At the r²SCAN on HSE06 geometries level, Tc on Si's site in 4H-SiC (space group P63mc) (4H polytype, charge 0, spin 1/2, on the quasi-cubic site of Si, about C1 symmetry, nucleus: Si with 4 C at 1.88 to 1.90 Å, 3.02 Å from the atom with the most spin) (remark: the isotropic part lacks core polarization) shows an isotropic part of the ²⁹Si hyperfine tensor of -53.2 MHz and an axial spin-dipolar term b of the ²⁹Si A-tensor (A∥ = a_iso + 2b) of -3.64 MHz.
At the PBEsol on HSE06 geometries level, a substitutional Au atom paired with interstitial Fe in diamond cubic Si (space group Fd-3m) (charge +1, spin 1, about Cs symmetry, nucleus: Si with 3 Si at 2.36 to 2.38 Å, 1 Au at 2.49 Å and 1 Fe at 2.57 Å, 2.57 Å from the atom with the most spin, mean of 2 alike) (remark: another electronic state than HSE06's; may be spin-contaminated; the isotropic part lacks core polarization) shows an isotropic part of the ²⁹Si hyperfine tensor of 10.8 MHz and an axial spin-dipolar term b of the ²⁹Si A-tensor (A∥ = a_iso + 2b) of 4.08 MHz.
At the PBEsol on HSE06 geometries level, substitutional Ir on the Si site in beta-Si3N4 (space group P6_3/m) (charge -2, spin 1/2, about C1 symmetry, nucleus: Si with 4 N at 1.64 to 1.76 Å, 3.14 Å from the atom with the most spin) (remark: the ground state is unsure; the isotropic part lacks core polarization) shows an isotropic part of the ²⁹Si hyperfine tensor of 7.16 MHz and an axial spin-dipolar term b of the ²⁹Si A-tensor (A∥ = a_iso + 2b) of -1.04 MHz.